First-principles data

Q: What does DFT (LDA) give for Sc2SSe2 in Immm (at 3 GPa)?
A: The cell volume per atom is 20.5 Å^3/atom.

Task: estimate the hybrid DFT (HSE06) result for LaYCu2In6 in Amm2.
Answer: enthalpy of formation -0.41 eV/atom